Crystal	Symmetry	Case	Functional	Static k value	expt.
ceria (CeO₂)	Fm3̄m	-	DFT-PBE	31	static permittivity = 26 (bulk)
Al4PAs3	Amm2	-	DFT (r2SCAN)	10	-
cubic GaN	-	-2.4% (001) biaxial strain	DFT-PBEsol	10	unstrained GaN (zincblende, F-43m): static permittivity = 9.3
La2O3	P6/mmm	started as P321	DFT-PBE	23	La2O3 (P-3m1): static permittivity = 30 (approximate value)
NaH	Fm-3m	-2.25% biaxial strain in the (001) plane	PBE+D4	9	-
akimotoite (MgSiO₃)	-	-	DFT-PBE	10	MgSiO3 (phase not stated): static permittivity = 6 (ceramic, at 1 MHz)
KLiNb2O6	R3	-	DFT-PBE	39	-
BiOBr	P4/nmm	on the lattice of BiOCl	PBE+D3(BJ)	30	-